| crystal | space group | system | method | remark | result |
|---|---|---|---|---|---|
| CN2O2Y2 | P63/mmc, #194 | neutral vacancy on the C sublattice (VC), supercell size: 42 atoms, reference: pure elements | MACE-MPA-0 (machine-learned potential) | - | formation energy 3.02 eV |
| BiInMg2(100) surface | Pmmn, #59 | d_slab = 10.6 Å | r²SCAN | doubtful: the cells may differ in a second way, such as a distortion that only some of them made, so their differences needn't come from the stated change | N(E) within ~0.2 eV of E_F 0.406 states/eV per atom |
| NaNiO2 | Pmmn | (100) surface, 11.2 Å film | GGA-PBEsol | doubtful | surface energy γ 2.08 J/m2 |
| In2ZnZr3(110) surface | P4/mmm, #123 | d_slab = 8.7 Å | OFR2 | - | N(E) within ~0.2 eV of E_F 1.014 states/eV per atom |
| GePdPt | P63mc, #186 | - | PET-OMAD-S (machine-learned potential) | - | atomic volume 15.5 Å^3/atom |
| InSnZr2 | P4/mmm, #123 | neutral antisite Sn on the In sublattice (SnIn), 32-atom host supercell | HSE | - | N(E) within ~0.4 eV of E_F 0.418 states/eV per atom |
| LaScZn2 | P4/mmm | (110) surface, 9.7 Å film | r2SCAN+SOC | - | surface energy γ 1.04 J/m2 |
| Hf2Ru | P4/mmm | (110) surface, 9.1 Å film | HSE | - | vacuum work function 4.15 eV |
| IrN2 | P21/c | Si substituting for Ir, 1 in 12 | r2SCAN+D3(BJ)-ATM+SOC | doubtful: the cell isn't fully relaxed | substitution energy E_sub -1.30 eV |
| AlAs2Ga2N | Cm, #8 | neutral vacancy on the As sublattice (VAs) (next to 1 Al and 3 Ga), 36-atom host supercell | r²SCAN | - | avg. 1NN radial relaxation around the defect (+ outward, − inward) -0.148 Å; largest host-atom relaxation distance 0.412 Å |
| ScBi3S6 | P21/m | neutral Bi vacancy (site 1 of 3), 40-atom cell, from the pure elements | HSE | doubtful: it includes the strain energy of another functional's geometry | formation energy 2.57 eV |
| B2BiHf3 | P63/mmc, #194 | neutral vacancy on the Bi sublattice (VBi), supercell size: 36 atoms, reference: pure elements | HSE | doubtful: it includes the strain energy of another functional's geometry | formation energy 1.97 eV |
| 6H-Ba3O9SrTa2 | - | Se substitutional on O (SeO) (5-fold site), substitution level 1/18 | HSE | - | unit cell dimension a 6.221 Å; unit-cell edge length c 15.26 Å; average of the 2 shortest interatomic distances from the doping site 2.803 Å; relative change in mean atomic volume 3.240 % |
| Ca2NH | R-3m | (11-20) surface, 7.1 Å film | r2SCAN+rVV10 | - | surface energy γ 1.36 J/m2 |
| Al2Se4Zn(101) surface | I-42m, #121 | d_slab = 14.6 Å | HSE | - | electron affinity 3.69 eV |
| Ti3Fe8Al | R3m | - | GGA-PBEsol | doubtful | N(E) within ~0.4 eV of E_F 0.988 states/eV per atom; spin polarization P close to the Fermi level -6.28 %; largest atomic spin magnetic moment 1.648 μB |
| chalcopyrite CuGaS2 | - | Bi substitutional on S (BiS), substitution level 1/16 | GGA-PBEsol | doubtful | substitution energy E_sub 2.74 eV |
| perovskite CdCsF3 | - | Al substitutional on Cd (AlCd), substitution level 1/7 | r²SCAN | doubtful | substitution energy E_sub -2.97 eV |
| Cu3Si2Sr | P63/mmc, #194 | - | vdW-DF-cx | - | calculated band-gap energy 0.00 eV |
| Co2GaZn2 | P4/mbm, #127 | - | GGA-PBEsol | - | atomic volume 12.8 Å^3/atom |
| Sr5In3 | Fmmm | Sn substituting for In (site 1 of 3), 1 in 12 | r²SCAN | - | unit cell dimension a 12.44 Å; length of lattice vector b 12.45 Å; unit-cell edge length c 16.34 Å; average of the 10 shortest interatomic distances from the doping site 3.735 Å; relative change in mean atomic volume -0.515 % |
| Mo2Zn(10-10) surface | P-3m1, #164 | d_slab = 7.7 Å | PET-MAD-S 1.6 (machine-learned potential) | - | surface energy γ 3.07 J/m2 |
| ordered Hf0.5Zr0.5Se1.5Te0.5 | C2/m, #12 | 2D sheet, 1 monolayer | rVV10 | - | valence band maximum below the vacuum level 5.31 eV |
| La4ScY4 | I4/mmm, #139 | - | GGA-PBEsol | - | N(E) within ~0.2 eV of E_F 1.734 states/eV per atom; G_H 20.29 GPa; polycrystalline Young's modulus (Hill) 51.36 GPa; elastic stiffness constant C11 66.40 GPa; elastic stiffness constant C12 13.55 GPa; elastic stiffness constant C13 28.10 GPa |
| AgAuS2SnTe | Cc, #9 | - | GGA-PBEsol | - | atomic volume 25.8 Å^3/atom |
| Mo5NbP7Ta | P3m1, #156 | As substitutional on P (AsP) (site 2 of 7), substitution level 1/21 | GGA-PBEsol | - | substitution energy E_sub 0.92 eV |
| Au6Pd | P4/mmm, #123 | Cd substitutional on Au (CdAu) (10-fold site), substitution level 1/24 | HSE | - | substitution energy E_sub -0.85 eV |
| AlIr2Mo | P4/mmm, #123 | Mn substitutional on Ir (MnIr), substitution level 1/16 | r2SCAN+SOC | - | N(E) within ~0.4 eV of E_F 0.370 states/eV per atom |
| TaVMoC2 | R3m | neutral Mo vacancy, 35-atom cell | HSE | - | N(E) within ~0.4 eV of E_F 0.399 states/eV per atom |
| Be2Hg5Te7 | Cm, #8 | neutral vacancy on the Hg sublattice (VHg) (site 4 of 5), 42-atom host supercell | mBEEF | doubtful: the moment doesn't fit the electron count, so bands are partly filled on this k-mesh | total spin moment m_s of the cell 0.666 μB; largest atomic spin magnetic moment 0.059 μB |
| Cr3FeMo2 | R-3m, #166 | - | LDA | - | N(E) within ~0.4 eV of E_F 1.385 states/eV per atom |
| MgNi2O4 | Cmcm, #63 | Sn substitutional on Ni (SnNi), substitution level 1/12 | HSEsol | - | total spin moment m_s of the cell 12 μB; largest atomic spin magnetic moment 1.578 μB |